HSE06 gives K2Hf3O6(O2) (space group C2/m) an atomic volume of 16.9 Å3/atom. r2SCAN predicts that In2Ta4O11 (space group R-3c) has an atomic volume of 12.6 Å3/atom. r2SCAN predicts that cobalt phosphide (Co3P) (space group Pnma) has an atomic volume of 10.8 Å3/atom. r2SCAN gives ReMn3Al5Si3 (space group P4mm) an atomic volume of 12.9 Å3/atom. r2SCAN predicts that barium tin bromide (Ba5SnBr4) (space group I4/m) has an atomic volume of 39.0 Å3/atom. SCAN gives NaPbLaSn(P2S6)2 (space group P1) an atomic volume of 23.1 Å3/atom. HSE06 predicts that zinc manganese tungsten nitride (ZnMn2WN4) (space group P-42m) has an atomic volume of 12.7 Å3/atom. r2SCAN gives zinc zirconium chloride (ZnZr6Cl12) (space group R-3) an atomic volume of 24.7 Å3/atom. r²SCANh gives neodymium titanium niobium oxide (NdTiNbO6) (space group P21/c) an atomic volume of 12.3 Å3/atom. r²SCAN+rVV10 predicts that indium gallium sulfide (In3GaS4) (space group R3m) has an atomic volume of 25.1 Å3/atom. r²SCAN+rVV10 predicts that CaPb4Se5 (space group P4/nmm) has an atomic volume of 28.4 Å3/atom. r2SCAN predicts that Mo7Si (space group Pm-3) has an atomic volume of 15.3 Å3/atom.